crystal & symmetry & case & functional & remark & result \\
\hline
the reaction 2 Ni(iPr-dad)2(g) + 3 AlI3(g) → Ni2Al3(s) + 8 CH3CCH(g) + 8 HCN(g) + 15/2 H2(g) + 9 HI(g) & - & iPr-dad: 1,4-diisopropyl-1,4-diazabutadiene & ωB97M(2) with measured sublimation enthalpies and rev-vdW-DF2's formation energy of the solid & the same calculation in ωB97M-V missed its lab check & enthalpy of reaction at 298 K 32.68 eV \\
N on O's site near the interface of amorphous Al2O3 on amorphous InGa3Zn2O8 & - & 0.2 Å into the amorphous InGa3Zn2O8 from interface 1, at a site bonded to 1 Al + 1 Ga + 1 Zn & hybrid DFT (HSE06) & one site in one model; a metastable level; the glass itself may hold the carrier; not converged with the cell's size; this method missed its lab check & Et − Ev (+1/0), a-InGa3Zn2O8 2.17 eV; conduction band minimum of amorphous InGa3Zn2O8 minus the (+1/0) charge transition level 0.69 eV; Et − Ev (+1/0), a-Al2O3 1.91 eV; conduction band minimum of amorphous Al2O3 minus the (+1/0) charge transition level 3.53 eV \\
gas-phase abstraction Ni(Me-amd)2 + CH3 → Ni(CH3NC(CH2)NCH3)(Me-amd) + CH4 & - & Me-amd: N,N'-dimethylacetamidinate & ωB97X-D3(BJ) & - & ΔrS(298 K, 1 bar) 3.6 J/(mol K); ZPE contribution to the enthalpy of reaction 2.6 kJ/mol \\
tetragonal (P42/nmc) ZrO2 with Ho on 12.5% of the cation sites and compensating vacancies on 3.12% of the O sites & - & stress-free, one quasi-random Zr28Ho4O62 cell & hybrid DFT (HSE06) & not checked against measurements & mean electronic dielectric constant 4.60 \\
nitrogen-decorated oxygen vacancy close to the a-Al2O3/bixbyite-In2O3(001) interface & - & in bixbyite In2O3, 2.4 Å from interface 1 & hybrid DFT (HSE06) & one site in one model; the defect moves or rebonds away from this site & net spin moment, q = +4 1 μB; nearest-neighbour distance of the N atom (N–O), q = +4 1.322 angstrom; intrinsic atomic orbital charge, N atom, q = +4 0.11 e; Hirshfeld spin moment of the N atom carrying the most spin, charge state +4 0.51 μB \\
ZrSSe-on-PtSe2 bilayer with the ZrSSe layer ordered S-Zr-Se upward, in the intermediate stacking midway between AbC AbC and AbC BcA & - & sites labeled bottom to top, uppercase for anions and lowercase for cations, strained to the same lattice parameter & rev-vdW-DF2 & not checked against measurements & potential step ΔV (upper minus lower vacuum) -90.1 mV \\
bare Pt(111) & - & Ge atom (in GeH3; bonded to 3 H, and to Pt of the surface) of the adsorbed product of the step GeH4 → GeH3* + H*, coverage 0.94 per nm² & RPBE ΔSCF on r2SCAN+rVV10 geometries & its lab check passed, but had no case like this; the program warned about the relaxation's electronic state; a 3p hole stands in for the 3d one; the product may have lower forms & Ge 3d5/2 core-level binding energy (CLBE, Fermi-level reference, aligned to one measured peak) 28.94 eV \\
SiH2Cl on EtCp-covered Co/Si-terminated CoSi(100) (1.9 EtCp per nm²) & - & supercell area of 1.56 nm² & optB88-vdW//rev-vdW-DF2 & the same calculation in rev-vdW-DF2 missed its lab check on clean surfaces; the clean surface's cell may differ in width & change in E_ads with respect to the pristine surface (positive = less strongly bound) 0.07 eV \\
amorphous SiO2 with 4.1 OH per nm² & - & reaction O-H* + O-Nb(NtBu)(NEt2)2* → (O)2Nb(NtBu)(NEt2)* + HNEt2 (later ligand exchange; following O-H* + Nb(NtBu)(NEt2)3 → O-Nb(NtBu)(NEt2)2* + HNEt2; the grafted Nb is bonded to one O of the surface), 1.45 nm² cell & r2SCAN+rVV10 & may be largely strain; one patch of a glass that a learned potential made & length of the newly formed Nb–O bond in the product 2.00 angstrom \\
C interstitial (C_i) near the interface, nitrided SiO2 on 4H-SiC polar faces & - & 5.4 Å into the 4H-SiC from interface 2, the C face, (000-1), of 4H-SiC against nitrided SiO2, bonded to 1 C + 2 Si at charge +2, bonded to 4 Si at charge -2 & hybrid DFT (HSE06) & one site in one model; this method missed its lab check & isotropic C-13 hyperfine coupling of the atom with the largest spin density, charge state +1 31.9 MHz \\
surface reaction HCHO_ads → CH2_ads + O_ads on Mo(110) with 6.2 × 10¹⁴ cm⁻² of preadsorbed Br & - & supercell area of 1.12 nm² & optB88-vdW//rev-vdW-DF2 & the same calculation in rev-vdW-DF2 missed its lab check on clean surfaces' barriers & transition-state energy relative to the adsorbed reactant 0.29 eV; reverse Ea relative to isolated adsorbed products 2.11 eV; transition-state energy relative to that on the clean surface, both referenced to the gas phase 0.53 eV \\
an extra Mn atom in fluorosilicate glass (SiOF) with 7% F & - & charge 0, mean over cells & HSE06 on r2SCAN geometries & not checked against measurements; the glass is a bond-switching model; charge or spin leaves the guest in some cells & barrier to diffuse 10 Å from its lowest-energy site 2.35 eV \\
a-InZnO (In:Zn = 2:1) & - & In atom (with a share of the trapped electrons; neighbours O at 2.15, 2.17, 2.19 and 2.33 Å; nearest metal In at 2.78 Å; 1.99 Å from the defect) at an O vacancy holding one H (charge -1; as H on metal; the missing O was bonded to 2 In and 1 Zn; nearest metals In at 1.4 Å, In at 2.0 Å, Zn at 3.1 Å, Zn at 3.2 Å and In at 3.7 Å) & HSE06 ΔSCF on r2SCAN geometries & not checked against measurements; a learned potential made the glass; metals trap two of the electrons, and in HSE06 such forms are almost never as stable as charge +1; includes a lasting rearrangement of the glass; without the cell's charged background, about 0.2 eV higher per unit of positive charge & ΔBE(In 3d) relative to the In mean in the defect-free film -0.10 eV \\
monoclinic HfO2 & P21/c & Ca on Hf's site next to a vacancy of O, charge -1, spin 1/2, on the O site with 3 Hf at a mean 2.08 Å, about C1 symmetry, nucleus: O with 3 Hf at 2.09 to 2.22 Å and 1 Ca at 2.33 Å, 4.52 Å from the atom with the most spin & DD-PBE0 on HSE06 geometries & - & Fermi contact hyperfine coupling a_iso of ¹⁷O -6.91 MHz; anisotropic part b of the ¹⁷O hyperfine interaction (A∥ = a_iso + 2b) -2.96 MHz; quadrupolar coupling constant χ of oxygen-17 2.08 MHz; spin-up minus spin-down electron count in the atom's Voronoi cell 0.037 electrons \\
a-InGaO (In:Ga = 2:1) & - & Ga atom (neighbours O at 1.84, 1.86, 1.96 and 2.03 Å; H at 1.75 Å; nearest metal In at 2.97 Å; 1.75 Å from the defect) at an O vacancy holding one H (charge +1; as H on metal; the missing O was bonded to 2 In and 2 Ga; nearest metals Ga at 2.0 Å, In at 2.0 Å, In at 2.2 Å, Ga at 2.5 Å and Ga at 3.7 Å) & HSE06 ΔSCF on r2SCAN geometries & not checked against measurements; a learned potential made the glass; without the cell's charged background, about 0.2 eV higher per unit of positive charge & ΔBE(Ga 2p) relative to the Ga mean in the defect-free film -0.07 eV \\
wurtzite AlN & P6_3mc & Be_Al-Ti_Al, energetically preferred configuration in each charge state & hybrid DFT (HSE06) & not checked against measurements & ΔEf (q = 0) at a hydrostatic volume change ΔV/V0 = -1.5% -43 meV; ΔEf (q = 0) at a hydrostatic volume change ΔV/V0 = +1.5% 38 meV; change in defect formation energy at -2% biaxial strain in the (001) plane for charge state 0 -47 meV; change in defect formation energy at +2% biaxial strain in the (001) plane for charge state 0 -10 meV; ΔE_form (-1% strain, uniaxial stress ∥ [100], q = 0, most stable orientation) -8 meV; ΔE_form (+1% strain, uniaxial stress ∥ [100], q = 0, most stable orientation) -4 meV \\
monoclinic ordered Sc0.125Al0.875N & Cm & Pd_Sc defect, alloy with an ordered atomic arrangement & DFT (r2SCAN) & - & Bader charge on Pd for defect charge state q = -3 -0.32 e \\
Nb diffusion along the Σ7 (21-30)[0001] symmetric tilt grain boundary in hcp Ru & - & - & DFT (r2SCAN) & this method missed its lab check; may depend on the cell's width & activation energy for diffusion along [0001] (including any defect formation energy) 3.34 eV; activation energy difference relative to bulk diffusion, along the easiest direction -1.71 eV; minimum Qgb plus segregation energy, relative to lattice diffusion -2.86 eV \\
Al at the Ge site of monolayer GeSe in its puckered, phosphorene-type phase (free-standing) & - & - & rev-vdW-DF2 & such values missed their lab check & ε(+/0) − Ev 0.52 eV; Ec − ε(+/0) 0.67 eV; defect level ε(+1/0) with respect to the vacuum level -4.19 eV; ε(0/-) − Ev 0.84 eV; Ec − ε(0/-) 0.35 eV; defect level ε(0/-1) with respect to the vacuum level -3.87 eV \\
a-InZnO (In:Zn = 1:3) & - & O atom (bonded to 1 In and 3 Zn; 3.25 Å from the defect) (the higher in coupling of 2 such) at an O vacancy holding one H (charge +1; as H on metal; the missing O was bonded to 1 In and 3 Zn; nearest metals Zn at 2.0 Å, Zn at 2.1 Å, In at 2.4 Å, Zn at 2.8 Å and Zn at 3.4 Å) & LAK on r2SCAN geometries & such values missed their lab check; a learned potential made the glass & ¹⁷O quadrupole coupling constant (C_Q) 3.19 MHz \\
a-InGaO (In:Ga = 1:2) & - & O atom (bonded to 3 Ga; 3.68 Å from the defect) at interstitial H (charge -1; as a hydroxyl; nearest metals Ga at 2.5 Å, In at 2.7 Å, Ga at 2.8 Å, Ga at 3.0 Å and In at 3.1 Å) & DFT (r2SCAN) & not checked against measurements; a learned potential made the glass; metals trap two of the electrons, and in HSE06 such forms are almost never as stable as charge +1; without the cell's charged background, about 0.2 eV higher per unit of positive charge; with the core hole its sign may differ & O 1s binding energy shift in the initial-state approximation, relative to the O mean in the pristine film -0.20 eV; initial-state O 1s core-level binding energy shift relative to the same atom in the defect-free structure -0.02 eV \\
Hf0.5Zr0.5O2:Ba (6.25 cat%) in the monoclinic P21/c phase with compensating V_O on 3.12% of sites & - & epitaxially strained to the (001) plane of the polar phase at 0% biaxial strain, in its own lowest-energy orientation, single Hf15Zr15Ba2O62 SQS & r2SCAN+rVV10 & not checked against measurements & shortest lattice parameter of the pseudocubic cell 5.035 angstrom; intermediate pseudocubic lattice constant 5.281 angstrom; longest cell edge in the pseudocubic setting 5.297 angstrom \\
amorphous indium gallium zinc oxide with an atomic ratio of In:Ga:Zn = 1:1:2 & - & O atom (bonded to 1 In and 2 Ga; 3.37 Å from the defect) at an O vacancy holding one H (charge +1; as H on metal; the missing O was bonded to 2 Ga and 1 Zn; nearest metals Ga at 1.8 Å, Zn at 2.2 Å, Ga at 2.9 Å, Zn at 3.1 Å and Zn at 3.2 Å) & DFT (r2SCAN) & not checked against measurements; a learned potential made the glass; includes a lasting rearrangement of the glass; without the cell's charged background, about 0.2 eV higher per unit of positive charge; with the core hole its sign may differ & O 1s binding energy shift in the initial-state approximation, relative to the O mean in the pristine film 0.85 eV; initial-state O 1s core-level binding energy shift relative to the same atom in the defect-free structure 0.07 eV \\
sapphire (Al2O3) & - & Mg_Al-N_O, charge +3, spin 1/2, about C1 symmetry, nucleus: N with 2 O at 1.34 to 1.35 Å and 1 Mg at 2.11 Å, part of the defect and with the most spin & hybrid DFT (HSE06) & - & smallest-magnitude principal value of the ¹⁴N hyperfine tensor -0.38 MHz; principal component of A(¹⁴N) with the second-largest magnitude 1.24 MHz; largest-magnitude principal value of the ¹⁴N hyperfine tensor 122 MHz; core-polarization contribution to the ¹⁴N isotropic hyperfine coupling constant -40.0 MHz \\
amorphous phase of InGaZnO4 (3 K/ps quench) & - & Zn atom (bonded to 4 O; to 5 O without the defect; 3.36 Å from the defect) at an O vacancy holding two H (charge 0; as two H on metals; the missing O was bonded to 2 In and 2 Zn; nearest metals In at 2.0 Å, Zn at 2.0 Å, Zn at 2.2 Å, In at 2.7 Å and Ga at 3.3 Å) & DFT (r2SCAN) & not checked against measurements; a learned potential made the glass; with the core hole its sign may differ & Zn 1s binding energy shift in the initial-state approximation, relative to the Zn mean in the pristine film -0.14 eV; initial-state Zn 1s core-level binding energy shift relative to the same atom in the defect-free structure -0.30 eV \\
SiO2 film on Si3N4 & - & Si atom (bonded to 1 O at 1.62 Å and 3 N at 1.75 to 1.77 Å; 3.6 Å from the defect's centre; 1.6 Å into the amorphous Si3N4 from the interface) at an N vacancy with added Cl (charge 0; 1.9 Å into the amorphous SiO2 from the interface) in a stack & hybrid DFT (HSE06) & one small model of the interface; atoms move off their sites & IAO atomic charge of silicon in the electronic ground state 1.55 e \\
hafnon (HfSiO4) & - & Ni_Hf defect, net spin moment: 3 μB for charge -1, 2 μB for charge -2 & HSE06 + one-dimensional multiphonon theory & a real capture probably passes through an excited state; other routes probably dominate; such values missed their lab check badly, and real capture can be far faster & direct nonradiative multiphonon hole capture cross section at T = 300 K, initial charge state -2 8.2e-20 cm²; direct nonradiative multiphonon hole capture cross section at T = 150 K, initial charge state -2 9.1e-20 cm²; direct nonradiative multiphonon hole capture cross section at T = 450 K, initial charge state -2 1e-19 cm²; Cp (300 K, direct multiphonon capture, defect charge q = -2 before capture) 5.1e-13 cm³/s; apparent activation energy Eσ for hole capture at charge -2, from the cross-section near 300 K 0.01 eV \\
a-InGaO (In:Ga = 1:5) & - & O atom (neighbours Ga at 1.86 Å (which has 4 O), Ga at 1.91 Å (5 O), In at 2.14 Å (6 O); 3.73 Å from the defect) at an O vacancy (charge +2; the missing O was bonded to 1 In and 2 Ga; nearest metals Ga at 2.5 Å, In at 2.7 Å, In at 3.4 Å, Ga at 3.6 Å and Ga at 3.7 Å) & DFT (r2SCAN) & such values missed their lab check; a learned potential made the glass; includes a lasting rearrangement of the glass & ¹⁷O quadrupole coupling constant (C_Q) 4.59 MHz; electric field gradient asymmetry parameter 0.27 \\
orthorhombic TiSi2 & Cmcm & W_i defect & PBEsol on r2SCAN geometries & not checked against measurements & dissolution energy of W, referenced to bulk W 4.61 eV \\
cubic SrTiO3 & Pm-3m & interstitial Mn & hybrid DFT (HSE06) & this charge state isn't settled & dNN(Mn–O) at q = +7 1.79 angstrom; dNN(Mn–O) at q = +3 1.84 angstrom; dNN(Mn–O) at q = +2 1.89 angstrom \\
SiH3(NiPr2) adsorbed on GaN(0001) with OH on 3/4 of the top Ga atoms and H2O on the remaining 1/4 & - & intact molecule, surface coverage 0.95 nm^-2 & r2SCAN+rVV10 & the slab has an unscreened polarization field; the surface is metastable, as it has a lower form & surface preparation energy (distortion to the adsorption geometry) 0.02 eV; deformation energy of the adsorbate 0.02 eV; interaction energy between the deformed adsorbate and the deformed surface -0.61 eV; non-local dispersion part of the adsorption energy -0.40 eV \\
bilayer of a-ZrO2 on top of a-Al2O3 & - & O atom (bonded to 3 Zr at 2.04 to 2.23 Å; 2.0 Å from the defect's centre; 1.0 Å into the amorphous ZrO2 from the interface) at an O vacancy (charge +2; 1.8 Å into the amorphous ZrO2 from the interface) in a stack & PBEsol ΔSCF on HSE06 geometries & atoms' shifts narrowly missed their lab check; one small model of the interface; includes a wider rearrangement of the stack & O 1s chemical shift from the average binding energy in the bulk-like region of the amorphous ZrO2 in the absence of the defect 0.61 eV; initial-state (IS) core-level shift ΔEIS of O 1s, with the mean binding energy inside the defect-free amorphous ZrO2 taken as zero 0.54 eV; O 1s final-state shift, referenced to the mean peak position in the interior of the pristine amorphous ZrO2 0.07 eV \\